DFT results

## BaMg2Ge2 [I4/mmm]
r2SCAN meta-GGA results
√⟨u²⟩ per Cartesian component for Ba at 298 K: 0.100 angstrom
√⟨u²⟩ per Cartesian component for Mg at 298 K: 0.100 angstrom
√⟨u²⟩ per Cartesian component for Ge at 298 K: 0.094 angstrom

## monoclinic Ba3In2(PO4)4 [P2_1/c]
r2SCAN meta-GGA results
√⟨u²⟩ per Cartesian component for Ba at 298 K: 0.098 angstrom
√⟨u²⟩ per Cartesian component for In at 298 K: 0.074 angstrom
√⟨u²⟩ per Cartesian component for P at 298 K: 0.077 angstrom
√⟨u²⟩ per Cartesian component for O at 298 K: 0.105 angstrom